Compound; Symmetry; Method; Result
C4H14N2O10Te2V2; P-1, No. 2; r²SCAN with spin–orbit coupling; "energy separation of the spin-split valence bands 0.00 meV; valence-band spin-splitting strength αv 0.00 eV Å; SOC-induced conduction-band spin splitting 0.00 meV; spin-splitting coefficient αCB 0.00 eV Å"
zinc molybdenum oxide; C2/c, No. 15; r²SCAN with spin–orbit coupling; "energy separation of the spin-split valence bands 0.00 meV; valence-band spin-splitting strength αv 0.00 eV Å; SOC-induced conduction-band spin splitting 0.00 meV; spin-splitting coefficient αCB 0.00 eV Å"
YAlS3; Ama2; r²SCAN with spin–orbit coupling; "energy separation of the spin-split valence bands 2 meV; SOC-induced conduction-band spin splitting 0.00 meV"
YCuSnS3; Ama2; r²SCAN with spin–orbit coupling; "energy separation of the spin-split valence bands 0.00 meV; valence-band spin-splitting strength αv 0.14 eV Å; SOC-induced conduction-band spin splitting 13 meV; spin-splitting coefficient αCB 0.13 eV Å"
Sr3Ga2Sb4; C2/c, No. 15; r²SCAN with spin–orbit coupling; "energy separation of the spin-split valence bands 0.00 meV; valence-band spin-splitting strength αv 0.00 eV Å; SOC-induced conduction-band spin splitting 0.00 meV; spin-splitting coefficient αCB 0.00 eV Å"
Na2TiGeS5; Cmc21, No. 36; r²SCAN with spin–orbit coupling; "energy separation of the spin-split valence bands 0.00 meV; SOC-induced conduction-band spin splitting 0.00 meV"
C11H8AgN3O3S; P-1; r²SCAN with spin–orbit coupling; "energy separation of the spin-split valence bands 0.00 meV; valence-band spin-splitting strength αv 0.00 eV Å; SOC-induced conduction-band spin splitting 0.00 meV; spin-splitting coefficient αCB 0.00 eV Å"
In5P3S3; Pmm2; r²SCAN with spin–orbit coupling; "energy separation of the spin-split valence bands 0.00 meV; SOC-induced conduction-band spin splitting 0.00 meV"
C9H10ClNO3; Cc; r²SCAN with spin–orbit coupling; "energy separation of the spin-split valence bands 0.00 meV; SOC-induced conduction-band spin splitting 0.00 meV"
MgMoPoO6; P21212, No. 18; r²SCAN with spin–orbit coupling; "energy separation of the spin-split valence bands 2 meV; SOC-induced conduction-band spin splitting 23 meV; spin-splitting coefficient αCB 0.30 eV Å"
C11H12N2S; P-1, No. 2; r²SCAN with spin–orbit coupling; "energy separation of the spin-split valence bands 0.00 meV; valence-band spin-splitting strength αv 0.00 eV Å; SOC-induced conduction-band spin splitting 0.00 meV; spin-splitting coefficient αCB 0.00 eV Å"
CsKNa2I4; P2/m; r²SCAN with spin–orbit coupling; "energy separation of the spin-split valence bands 0.00 meV; valence-band spin-splitting strength αv 0.00 eV Å; SOC-induced conduction-band spin splitting 0.00 meV; spin-splitting coefficient αCB 0.00 eV Å"
C15H22O3; P1, No. 1; r²SCAN with spin–orbit coupling; "energy separation of the spin-split valence bands 0.00 meV; SOC-induced conduction-band spin splitting 0.00 meV"
HgCd4Te5; R3m, No. 160; r²SCAN with spin–orbit coupling; "energy separation of the spin-split valence bands 0.00 meV; SOC-induced conduction-band spin splitting 0.00 meV; spin-splitting coefficient αCB 0.20 eV Å"
C11H7NO2; P-1, No. 2; r²SCAN with spin–orbit coupling; "energy separation of the spin-split valence bands 0.00 meV; valence-band spin-splitting strength αv 0.00 eV Å; SOC-induced conduction-band spin splitting 0.00 meV; spin-splitting coefficient αCB 0.00 eV Å"
Si2Se3S; Cm, No. 8; r²SCAN with spin–orbit coupling; "energy separation of the spin-split valence bands 16 meV; SOC-induced conduction-band spin splitting 0.00 meV"
CsLi2LaI6; R-3, No. 148; r²SCAN with spin–orbit coupling; "energy separation of the spin-split valence bands 0.00 meV; valence-band spin-splitting strength αv 0.00 eV Å; SOC-induced conduction-band spin splitting 0.00 meV; spin-splitting coefficient αCB 0.00 eV Å"
Ba2InSbSe5; Cmc21, No. 36; r²SCAN with spin–orbit coupling; "energy separation of the spin-split valence bands 15 meV; SOC-induced conduction-band spin splitting 0.00 meV; spin-splitting coefficient αCB 0.17 eV Å"
Na2Pd(OH)6; P-3; r²SCAN with spin–orbit coupling; "energy separation of the spin-split valence bands 0.00 meV; valence-band spin-splitting strength αv 0.00 eV Å; SOC-induced conduction-band spin splitting 0.00 meV; spin-splitting coefficient αCB 0.00 eV Å"
Rb2Zn2Se2S; C2/m, No. 12; r²SCAN with spin–orbit coupling; "energy separation of the spin-split valence bands 0.00 meV; valence-band spin-splitting strength αv 0.00 eV Å; SOC-induced conduction-band spin splitting 0.00 meV; spin-splitting coefficient αCB 0.00 eV Å"
RbAs; P212121, No. 19; r²SCAN with spin–orbit coupling; "energy separation of the spin-split valence bands 0.00 meV; valence-band spin-splitting strength αv 0.21 eV Å; SOC-induced conduction-band spin splitting 0.00 meV; spin-splitting coefficient αCB 0.09 eV Å"
Na2AgAsO4; Pmn21, No. 31; r²SCAN with spin–orbit coupling; "energy separation of the spin-split valence bands 33 meV; SOC-induced conduction-band spin splitting 0.00 meV"
carbon dioxide; Pa-3, No. 205; r²SCAN with spin–orbit coupling; "energy separation of the spin-split valence bands 0.00 meV; valence-band spin-splitting strength αv 0.00 eV Å; SOC-induced conduction-band spin splitting 0.00 meV; spin-splitting coefficient αCB 0.00 eV Å"
Rb5KCl6; C2/m; r²SCAN with spin–orbit coupling; "energy separation of the spin-split valence bands 0.00 meV; valence-band spin-splitting strength αv 0.00 eV Å; SOC-induced conduction-band spin splitting 0.00 meV; spin-splitting coefficient αCB 0.00 eV Å"